| compound | space group | system | theory | static permittivity |
|---|---|---|---|---|
| Na₂SiSeO₆ | #146 | +0.75% (112̄0) biaxial strain | GGA-PBEsol | 8.2 |